DFT results

Calculations on Ba on Zr's site in monoclinic ZrO2 in P21/c (charge -1, spin 1/2, about C1 symmetry) with r2SCAN on HSE06 geometries (remark: this charge is never the stable one) yield a total net spin on barium atoms of 0.02 electrons, a total net spin on oxygen atoms of 1.00 electrons and a total net spin on zirconium atoms of -0.03 electrons. Calculations on the barium–tantalum complex (Ba_{Hf}–Ta_{Hf}) in baddeleyite-type HfO2 (q = 0, S = 1/2, approximately C1 symmetry) with PBEsol on HSE06 geometries (remark: this charge is never the stable one) yield a total net spin on barium atoms of 0.03 electrons, a total net spin on hafnium atoms of -0.01 electrons, a total net spin on oxygen atoms of 0.99 electrons and a total net spin on tantalum atoms of 0.00 electrons.